Crystal & Space group & Case & Functional & Remark & Result \\
\hline
magnesium oxide (MgO) & - & B$_{Mg}$-Ga$_{Mg}$ pair, charge +2, atom: Ga with 6 O at 1.98 to 2.10 Å, part of the defect & r2SCAN ΔSCF & such values missed their lab check, which had only other elements & Ga 2p XPS chemical shift vs. Ga on the Mg site (q = +1) 0.05 eV; initial-state component of the Ga 2p XPS chemical shift, referenced to gallium substituting for magnesium in the +1 charge state 0.03 eV; core-hole screening contribution to the Ga 2p binding-energy shift with respect to substitutional Ga_Mg with charge +1 0.02 eV \\
HZO (HfZrO$_{4}$) & No. 7 & Ga$_{Hf}$-V$_{O}$ pair, polar orthorhombic phase, Hf and Zr in alternate (001) planes, charge -3, on the O site with 2 Hf at 2.04 to 2.14 Å and 1 Zr at 2.17 Å, atom: Ga with 2 O at 1.99 to 2.05 Å, 1 Hf at 2.81 Å and 1 Zr at 2.90 Å, part of the defect & r2SCAN ΔSCF & such values missed their lab check, which had only other elements & Ga 2p XPS chemical shift vs. Ga on the Hf site (q = -1) -1.67 eV; initial-state component of the Ga 2p XPS chemical shift, referenced to gallium substituting for hafnium in the -1 charge state -0.70 eV; core-hole screening contribution to the Ga 2p binding-energy shift with respect to substitutional Ga_Hf with charge -1 -0.97 eV \\
amorphous In-Ga oxide (In:Ga = 1:2) & - & Ga atom (neighbours O at 1.85, 1.85 and 1.89 Å; H at 1.55 Å; nearest metal Ga at 3.00 Å; 1.55 Å from the defect) at interstitial H (charge -1; as H on metal; nearest metals Ga at 1.5 Å, In at 2.7 Å, Ga at 2.8 Å, Ga at 3.5 Å and Ga at 3.6 Å) & r2SCAN ΔSCF & not checked against measurements; a learned potential made the glass; usually not the lowest form at this charge; includes a lasting rearrangement of the glass; without the cell's charged background, about 0.2 eV higher per unit of positive charge & gallium 2p core-level binding energy minus its mean value in the film without defects -0.44 eV \\
amorphous Ga-Zn mixed oxide with a molar Ga-to-Zn ratio of 5:1 & - & Ga atom (with a share of the trapped electrons; neighbours O at 1.85, 1.89 and 1.94 Å; nearest metal Ga at 2.42 Å; 1.59 Å from the defect) at an O vacancy holding one H (charge -1; as H on metal; the missing O was bonded to 2 Ga and 1 Zn; nearest metals Ga at 1.6 Å, Ga at 1.6 Å, Zn at 2.3 Å, Ga at 2.9 Å and Ga at 3.1 Å) & r2SCAN ΔSCF & not checked against measurements; a learned potential made the glass; metals trap two of the electrons; without the cell's charged background, about 0.2 eV higher per unit of positive charge & gallium 2p core-level binding energy minus its mean value in the film without defects -0.38 eV \\
amorphous Ga-Zn mixed oxide with a molar Ga-to-Zn ratio of 1:5 & - & metal atom (of those within 4 Å) whose 1s level changes most at an O vacancy (charge +2) & LAK ΔSCF on r2SCAN geometries & not checked against measurements; a learned potential made the glass; without the cell's charged background, about 0.2 eV higher per unit of positive charge; some sites include a lasting rearrangement of the glass & site-averaged Ga 2p CLS (4 Ga sites, site BE minus mean Ga BE in the defect-free film) 0.91 eV; Ga 2p XPS binding-energy shift from the element's average in the defect-free film (lowest of 4 sites occupied by Ga) 0.61 eV; maximum ΔE$_{B}$(Ga 2p) over 4 Ga-occupied sites, referenced to the mean for Ga in the defect-free film 1.19 eV; site-averaged Zn 2p CLS (25 Zn sites, site BE minus mean Zn BE in the defect-free film) 0.91 eV; Zn 2p XPS binding-energy shift from the element's average in the defect-free film (lowest of 25 sites occupied by Zn) -0.13 eV; maximum ΔE$_{B}$(Zn 2p) over 25 Zn-occupied sites, referenced to the mean for Zn in the defect-free film 1.87 eV \\
coherent epitaxial film of Al$_{0.25}$Ga$_{0.75}$N on the (0001) surface of GaN & - & Ga atom (bonded to 4 N at 1.92 to 1.95 Å; 3.8 Å from the defect's centre; 6.2 Å into the GaN from the interface at the Ga face (0001) of GaN) at interstitial H (charge -1; 2.9 Å into the GaN from the interface at the Ga face (0001) of GaN) in a stack & r2SCAN ΔSCF on HSE06 geometries & atoms' shifts narrowly missed their lab check; one small model of the interface; the alloy is an ordered stand-in & ΔE$_{B}$(Ga 2p) relative to the same atom in the defect-free system -0.44 eV \\
SiO$_{2}$/Al$_{0.25}$Ga$_{0.75}$N structure with polar interfaces & - & Ga atom (bonded to 3 N at 1.93 to 2.00 Å and 1 O at 2.10 Å; 0.0 Å from the defect's centre; 0.7 Å into the Al0.25Ga0.75N from the interface at the metal face (0001) of Al0.25Ga0.75N) at a Ga dangling bond (backed by three N) (charge +1; 0.7 Å into the Al0.25Ga0.75N from the interface at the metal face (0001) of Al0.25Ga0.75N) in a stack & r2SCAN ΔSCF on HSE06 geometries & atoms' shifts narrowly missed their lab check; one small model of the interface & ΔE$_{B}$(Ga 2p) relative to the same atom in the defect-free system 1.51 eV \\
gallium phosphide (GaP) & - & Mg$_{Ga}$-V$_{Ga}$ pair, charge -2, atom: Ga with 4 P at 2.35 to 2.66 Å, 3.6 Å from the defect & PBEsol ΔSCF on r2SCAN geometries & such values missed their lab check, which had only other elements; one k-point can split like atoms by about 0.3 eV & Ga 2p core-level binding energy shift from the defect-free crystal -0.24 eV \\
amorphous Ga-Zn mixed oxide with a molar Ga-to-Zn ratio of 2:1 & - & Ga atom (neighbours O at 1.82, 1.84, 1.86 and 1.90 Å; nearest metal Ga at 3.02 Å; 2.58 Å from the defect) at interstitial H (charge +1; as a hydroxyl; nearest metals Ga at 2.4 Å, Zn at 2.5 Å, Ga at 2.5 Å, Ga at 2.6 Å and Zn at 3.3 Å) & LAK ΔSCF on r2SCAN geometries & not checked against measurements; a learned potential made the glass; without the cell's charged background, about 0.2 eV higher per unit of positive charge & gallium 2p core-level binding energy minus its mean value in the film without defects 0.73 eV \\
HfO2 on GaN(0001) & - & Ga atom (bonded to 3 N at 1.87 to 1.88 Å; 0.0 Å from the defect's centre; 1.2 Å into the GaN from the interface at the Ga face (0001) of GaN) at a Ga dangling bond (backed by three N) (charge +1; 1.2 Å into the GaN from the interface at the Ga face (0001) of GaN) in a stack & PBEsol ΔSCF on HSE06 geometries & atoms' shifts narrowly missed their lab check; one small model of the interface & ΔE$_{B}$(Ga 2p) relative to the same atom in the defect-free system 1.42 eV; Ga 2p binding-energy shift excluding final-state screening, vs. the same atom with no defect 1.44 eV; final-state contribution to the Ga 2p core-level shift relative to the same atom without the defect -0.02 eV \\
In-Ga-Zn oxide (amorphous, 2:3:1 metal atomic ratio) & - & Ga atom (neighbours O at 1.87, 1.88 and 1.93 Å; H at 1.53 Å; nearest metal Ga at 3.02 Å; 1.53 Å from the defect) at an O vacancy with one H 3.0 Å away (charge -1; as H on metal; the missing O was bonded to 2 Ga and 1 Zn; the metals nearest to the vacant site are Zn at 1.8 Å, In at 2.0 Å, In at 2.5 Å, Ga at 3.3 Å and Ga at 3.5 Å) & HSE06 ΔSCF on r2SCAN geometries & not checked against measurements; a learned potential made the glass; metals trap two of the electrons, and in HSE06 such forms are almost never as stable as charge +1; includes a lasting rearrangement of the glass; without the cell's charged background, about 0.2 eV higher per unit of positive charge & gallium 2p core-level binding energy minus its mean value in the film without defects 0.14 eV \\
In-Ga-Zn oxide (amorphous, 3:1:2 metal atomic ratio) & - & nearest metal to an H on metal at interstitial H (charge -1) & r2SCAN ΔSCF & not checked against measurements; a learned potential made the glass; without the cell's charged background, about 0.2 eV higher per unit of positive charge; some sites aren't minima in HSE06; some sites include a lasting rearrangement of the glass; most sites probably have a lower form & site-averaged Ga 2p CLS (5 Ga sites, site BE minus mean Ga BE in the defect-free film) -0.04 eV; Ga 2p XPS binding-energy shift from the element's average in the defect-free film (lowest of 5 sites occupied by Ga) -0.31 eV; maximum ΔE$_{B}$(Ga 2p) over 5 Ga-occupied sites, referenced to the mean for Ga in the defect-free film 0.20 eV; site-averaged Zn 2p CLS (13 Zn sites, site BE minus mean Zn BE in the defect-free film) 0.05 eV; Zn 2p XPS binding-energy shift from the element's average in the defect-free film (lowest of 13 sites occupied by Zn) -0.36 eV; maximum ΔE$_{B}$(Zn 2p) over 13 Zn-occupied sites, referenced to the mean for Zn in the defect-free film 0.53 eV \\
glassy Ga$_{2}$O$_{3}$ & - & Ga atom (with a share of the trapped electrons; neighbours O at 1.91, 2.01, 2.01, 2.09 and 2.13 Å; nearest metal Ga at 2.73 Å; 1.72 Å from the defect) at an O vacancy (charge 0; the missing O was bonded to 4 Ga; nearest metals Ga at 1.2 Å, Ga at 1.7 Å, Ga at 2.2 Å, Ga at 2.5 Å and Ga at 3.5 Å) & r2SCAN ΔSCF & not checked against measurements; a learned potential made the glass & gallium 2p core-level binding energy minus its mean value in the film without defects -0.54 eV \\
a-HfO$_{2}$ on a-InGaZnO$_{4}$ & - & Ga atom (bonded to 3 O at 1.91 to 2.00 Å and 1 In at 2.96 Å; 1.6 Å from the defect's centre; 6.6 Å into the amorphous InGaZnO4 from the other interface) at an O vacancy (charge 0; 6.5 Å into the amorphous InGaZnO4 from the interface) in a stack & r2SCAN ΔSCF on HSE06 geometries & atoms' shifts narrowly missed their lab check; one small model of the interface & Ga 2p BE shift (reference: mean peak position inside the amorphous InGaZnO$_{4}$, defect absent) -0.18 eV \\
amorphous In-Ga-Zn oxide (In:Ga:Zn = 2:1:3) & - & Ga atom (neighbours O at 1.84, 1.87 and 1.88 Å; H at 1.55 Å; nearest metal Zn at 3.04 Å; 1.55 Å from the defect) at interstitial H (charge -1; as H on metal; nearest metals Ga at 1.6 Å, Zn at 1.9 Å, Zn at 3.1 Å, In at 3.2 Å and In at 3.3 Å) & r2SCAN ΔSCF & not checked against measurements; a learned potential made the glass; usually not the lowest form at this charge; includes a lasting rearrangement of the glass; without the cell's charged background, about 0.2 eV higher per unit of positive charge & gallium 2p core-level binding energy minus its mean value in the film without defects -0.21 eV \\
In-Ga-Zn oxide (amorphous, 3:2:1 metal atomic ratio) & - & Ga atom (neighbours O at 1.84, 1.85 and 1.89 Å; H at 1.53 Å; nearest metal In at 3.00 Å; 1.53 Å from the defect) at interstitial H (charge -1; as H on metal; nearest metals Ga at 1.5 Å, In at 2.3 Å, Ga at 3.4 Å, Ga at 3.7 Å and Zn at 3.8 Å) & HSE06 ΔSCF on r2SCAN geometries & not checked against measurements; a learned potential made the glass; usually not the lowest form at this charge; includes a lasting rearrangement of the glass; without the cell's charged background, about 0.2 eV higher per unit of positive charge & gallium 2p core-level binding energy minus its mean value in the film without defects 0.06 eV \\